Computed values

When the V(O)-S(O) associate in monoclinic HfO2 (charge -1, spin 1/2, on the O site with 3 Hf at a mean 2.08 Å and the O site with 3 Hf at a mean 2.08 Å, about C1 symmetry, nucleus: Hf with 6 O at 2.03 to 2.30 Å and 1 S at 3.32 Å, 3.87 Å from the atom with the most spin) is calculated with PBEsol on HSE06 geometries (remark: hardly checked against measurements for such a metal; this charge is never the stable one; the orbital term is left out, and may be large; the isotropic part lacks core polarization), the isotropic hyperfine coupling constant of ¹⁷⁷Hf is -12.3 MHz and the axial part (A∥ − A_iso)/2 of the ¹⁷⁷Hf hyperfine tensor is -0.58 MHz.